Simulation summary

r²SCAN+rVV10 gives CuScSn [P63mc] a formation energy of -0.61 eV per atom.
r²SCAN+rVV10 with HSE06 band edges predicts that a cubic Nb3Al2C(100)/cubic In2O3(100) Schottky contact (remark: this method failed a lab check: a barrier's change between two metals on one substrate) has an electron barrier of -0.498 eV and a hole barrier of 3.10 eV.
r²SCAN+rVV10 gives a tetragonal LiOH(001)/cubic BeS(110) junction, lattice match 2 a work of separation of 0.182 J/m², a shortest distance across of 2.38 Å and an interface dipole of -0.164 eV.
r²SCAN+rVV10 gives Pnma Co2Si(001) on Fd-3m C(110), fit 3 a shortest distance across of 1.99 Å.